Simulation summary

AgF₂H(112̄0) surface [R3̄m], 5.5 Å thin film | revTPSS | ionization potential (IP): 5.72 eV
In₄Ga₂As₃Sb₃ [Pm], neutral Sb-on-As antisite defect (site 3 of 3), pure-element reservoirs, 24-atom supercell | DFT-LDA (remark: doubtful: it includes the strain energy of another functional's geometry) | ΔE_f: 0.04 eV
V4Pd5 [I4/mmm] | MACE-MPA-0 (machine-learned potential) | heat of formation: -0.19 eV per atom
Zr3Zn3N [Fd-3m], Al substituting for Zn (12-fold site), 1 in 12 | HSE12 | electronic density of states near the Fermi level (within about 0.4 eV): 0.445 states/eV per atom
Ca₂Rh(101) surface [I4/mcm], 11.5 Å thin film | PET-MAD-S 1.6 (machine-learned potential) | surface energy per unit area: 0.75 J/m²
yttrium hexaboride (YB₆) [Pm3̄m], (110) face, 5.8 Å thin film | DFT (PBEsol) | surface energy per unit area: 2.94 J/m²
BaCuCrAs₂(100) surface [I4̄m2], 8.1 Å thin film | HSE06 hybrid DFT (remark: doubtful: it includes the strain energy of another functional's geometry) | surface energy per unit area: 0.85 J/m²
MnFe2Co3 [P4/mmm] | DFT (PBEsol) | elastic stiffness c13: 155.4 GPa | elastic stiffness c33: 321.6 GPa | elastic stiffness c44: 145.2 GPa | max. atomic spin moment m_s: 2.999 μ_B | Poisson's ratio (Hill): 0.267 | longitudinal acoustic velocity (polycrystalline average): 6.574 km s⁻¹
MgCuInTe3 [Cm], Ga substituting for In, 1 in 6 | DFT-LDA | energy of substitution: 0.00 eV
Au₅Cu₄Ge(110) surface [P4/mmm], 8.8 Å thin film | HSE06 hybrid DFT | calculated band gap: 0.00 eV
YRh₆Si₄ [P6̄m2], neutral Rh monovacancy (4-fold site), periodic cell with 33 atoms | HISS | electronic density of states near the Fermi level (within about 0.4 eV): 0.248 states/eV per atom
Sr3ScIn12 [P4/mmm], neutral Sr vacancy (site 1 of 2), 32-atom cell | WC | electronic density of states near the Fermi level (within about 0.4 eV): 0.543 states/eV per atom